Simulation summary

[PET-OMAD-S (machine-learned potential)] Al5AsTe3Se [Imm2] (remark: doubtful: the cell and its end members may not have kept one structure): energy relative to the composition-weighted average of Al5AsSe4 and Al5AsTe4 in their Immm forms = 10.85 meV atom⁻¹